Simulation summary

Crystal; System; Method; Remark; Result
the reaction MoO2F2* → MoOF2* + O* on Mo(321); -; harmonic transition-state theory on r2SCAN+rVV10//rev-vdW-DF2; "the same calculation in rev-vdW-DF2 missed its lab check on barriers; it probably has a faster way to split"; "log10 kf(200 °C) in s⁻¹ 8.7; log10 kf(300 °C) in s⁻¹ 9.4; log10 kf(400 °C) in s⁻¹ 10.0; log10 of the reverse reaction rate per site in s⁻¹ at unit coverages and 300 °C 6.7; log10 of the reactive sticking probability at 300 °C 0.0"
SiH4* dissociation to SiH3* + H* on Si/Ru(0001) with 11.8 Si atoms/nm²; 1.02 nm² cell; harmonic transition-state theory on r2SCAN+rVV10//rev-vdW-DF2; "the same calculation in rev-vdW-DF2 missed its lab check on clean surfaces' barriers; an adsorbed state may be short-lived; the layer has a lower arrangement that the search missed"; "log10 kf(200 °C) in s⁻¹ 10.5; log10 kf(300 °C) in s⁻¹ 10.6; log10 kf(400 °C) in s⁻¹ 10.8"
surface step CH2NC(CH3)NC* + O* → CHNC(CH3)NC* + OH* on the (111) face of iridium; -; harmonic transition-state theory on optB88-vdW//rev-vdW-DF2; the same calculation in rev-vdW-DF2 missed its lab check on barriers; "log10 of the forward rate coefficient in s⁻¹ per surface site at 200 °C, for unit coverages of the reactants 3.0; log10 of the forward rate coefficient in s⁻¹ per surface site at 300 °C, for unit coverages of the reactants 4.7; log10 of the forward rate coefficient in s⁻¹ per surface site at 400 °C, for unit coverages of the reactants 5.9; log10 of the reverse reaction rate per site in s⁻¹ at unit coverages and 300 °C 5.5"
bond scission of adsorbed CCHCHCHCCH2CH2CHO that gives CCHCHCHCCH2CH2CO* and H* on rhodium (111); -; harmonic transition-state theory on optB88-vdW//rev-vdW-DF2; the same calculation in rev-vdW-DF2 missed its lab check on barriers; "log10 kf(200 °C) in s⁻¹ 12.5; log10 kf(300 °C) in s⁻¹ 12.7; log10 kf(400 °C) in s⁻¹ 12.8; log10 of the reverse reaction rate per site in s⁻¹ at unit coverages and 300 °C 6.0"
the reaction CHCC* → CH* + C2* on Si-terminated tetragonal MoSi2(112); -; harmonic transition-state theory on r2SCAN+rVV10//rev-vdW-DF2; "the same calculation in rev-vdW-DF2 missed its lab check on barriers; the surface itself rearranges; a much lower path may exist"; "log10 kf(200 °C) in s⁻¹ -9.9; log10 kf(300 °C) in s⁻¹ -5.9; log10 kf(400 °C) in s⁻¹ -3.1; log10 of the reverse reaction rate per site in s⁻¹ at unit coverages and 300 °C 1.3"
surface step TaBr5* + H* ⟶ TaBr4* + HBr* on Al3Ta(110) terminated by Al; -; harmonic transition-state theory on r2SCAN+rVV10//rev-vdW-DF2; "the same calculation in rev-vdW-DF2 missed its lab check on barriers; close to its periodic image, so may depend on the cell's size; probably too high; only an estimate, as no saddle converged"; "log10 of the forward rate coefficient in s⁻¹ per surface site at 200 °C, for unit coverages of the reactants 8.7; log10 of the forward rate coefficient in s⁻¹ per surface site at 300 °C, for unit coverages of the reactants 9.7; log10 of the forward rate coefficient in s⁻¹ per surface site at 400 °C, for unit coverages of the reactants 10.5; log10 of the reverse reaction rate per site in s⁻¹ at unit coverages and 300 °C 11.9"